DFT results

Within HSE06+D3(BJ), Au2Br3Cl [Pm] (at 2 GPa) (remark: doubtful: the run may have ended in a false, metastable or unconverged electronic or spin state) is found to have a density of states N(E) averaged over approximately EF ± 0.2 eV of 0.527 states/eV per atom.
CuNiH3 [Pm-3m, no. 221] was studied in HSE06, where its density of states N(E) averaged over approximately EF ± 0.2 eV equals 0.115 states/eV per atom.
AgAuS2 [C2/m, no. 12] was studied in LDA, where its density of states N(E) averaged over approximately EF ± 0.2 eV equals 0.149 states/eV per atom.
Within LDA+SOC, MoSi2-type Ti2Zn [I4/mmm, no. 139] is found to have a density of states N(E) averaged over approximately EF ± 0.2 eV of 1.097 states/eV per atom and an average electron speed at the Fermi level of 2.601 10⁵ m/s.